First-principles data

InGaZnO$_4$ (amorphous, low density, 5.24 g/cm³), O atom (bonded to 1 In and 2 Ga; 3.82 Å from the defect) at an O vacancy (charge +2; the missing O was bonded to 2 Ga and 1 Zn; nearest metals Zn at 1.7 Å, Ga at 2.6 Å, Ga at 2.8 Å, Ga at 3.6 Å and Ga at 3.7 Å) by HSE06 on r²SCAN geometries (remark: such values missed their lab check; a learned potential made the glass; includes a lasting rearrangement of the glass) => quadrupole coupling C_Q of ¹⁷O 4.61 MHz